DFT results

We ran r2SCAN ΔSCF on r2SCAN+rVV10 geometries on a surface Ru atom (bonded to 6 Al and 4 Ru, and to 2 C of the adsorbate; 0.2 Å above the adsorbate-free surface's top heavy atom; one of 3 alike) beside intact adsorbed (benzene)(1,3-cyclohexadiene)ruthenium on bare, unpassivated (110) RuAl (θ = 1.00 nm⁻²) (remark: its lab check passed, but had no case like this; partly dissociated, with a bond stretched by over 18%; at best metastable, as a reacted form is lower) and found that its ΔEB(Ru 3d5/2) relative to the substrate line is 0.33 eV, its Ru 3d5/2 initial-state shift vs. the substrate line is 0.33 eV and its relaxation contribution to the Ru 3d5/2 chemical shift with respect to the substrate peak is 0.00 eV.